DFT results

AgAlSnSe4 (space group Imma, orthorhombic), substitutional phosphorus impurity at the selenium site (PSe) (next to 1 Ag, 2 Al and 1 Sn), substituted fraction x = 1/16 by HSE06 (remark: doubtful: it includes the strain energy of another functional's geometry) => substitution energy 2.09 eV